RhNi5Cu6 (P2/m)
functional: r²SCAN
net spin moment: 0.27 μB/atom

Co5PdCu2O2 (I4/mmm)
functional: PBEsol+SOC
net spin moment: 0.64 μB/atom

ScMnGe(10-10) slab (P-62m), d_slab = 22.6 Å
functional: GGA-PBEsol
net spin moment: 0.75 μB/atom

Cr8Co (C2/m)
functional: BEEF-vdW
net spin moment: 0.29 μB/atom

USi (Pnma)
functional: PBEsol+SOC
net spin moment: 0.49 μB/atom

Li3NdBi2 (P-3m1)
functional: HISS
net spin moment: 0.56 μB/atom

CoAlGe(1 0 0) slab (P4/nmm), d_slab = 9.7 Å
functional: optB86b-vdW
net spin moment: 0.00 μB/atom

RuCo3 (P-3m1), (10-10) surface, 6.7 Å film
functional: r²SCAN
net spin moment: 1.43 μB/atom

Co3Pd (I4/mmm), (100) surface, 5.4 Å film
functional: HISS
remark: doubtful: the run may have ended in a false, metastable or unconverged electronic or spin state
net spin moment: 1.59 μB/atom

La2ZnCrO6(11-20) slab (R-3), d_slab = 11.1 Å
functional: GGA-PBEsol
net spin moment: 0.20 μB/atom

RbRuF6 (R-3m)
functional: GGA-PBEsol
net spin moment: 0.38 μB/atom

Ti4Fe4CoIr3In4 (P-43m)
functional: r²SCAN
remark: doubtful
net spin moment: 0.47 μB/atom

Mn6Rh5Pd(0 1 0) slab (Cmmm), d_slab = 6.4 Å
functional: GGA-PBEsol
net spin moment: 2.04 μB/atom

SrCoAsO6(11-20) slab (P312), d_slab = 7.3 Å
functional: PBEsol+U
net spin moment: 0.22 μB/atom

Ru4RhNi (P3m1), (11-20) surface, 5.3 Å film
functional: r²SCAN
remark: doubtful
net spin moment: 0.45 μB/atom

RuFe2Al3(1 1 0) slab (P4/mmm), d_slab = 4.1 Å
functional: GGA-PBEsol
net spin moment: 0.71 μB/atom

VPt4S3Se7 (Cm)
functional: mBEEF
net spin moment: 0.11 μB/atom

MnCoFe6Pd2Ni2 (Pm)
functional: GGA-PBEsol
remark: doubtful
net spin moment: 1.31 μB/atom

Mn3FeC4 (Pmm2)
functional: GGA-PBEsol
net spin moment: 0.45 μB/atom

TiTa4Mn5(1 1 0) slab (P4/mmm), d_slab = 8.5 Å
functional: GGA-PBEsol
net spin moment: 0.30 μB/atom

Ca5MnP4(0 1 0) slab (Cm), d_slab = 4.0 Å
functional: r2SCAN+rVV10
remark: not the ground state
net spin moment: 0.50 μB/atom

BaOsF6(11-20) slab (R-3), d_slab = 11.2 Å
functional: HSE
net spin moment: 0.25 μB/atom

Co4Ni(1 1 0) slab (I4/m), d_slab = 11.6 Å
functional: GGA-PBEsol
net spin moment: 1.47 μB/atom

TbAgTe2 (P-421m)
functional: GGA-PBEsol
remark: not the ground state
net spin moment: 1.50 μB/atom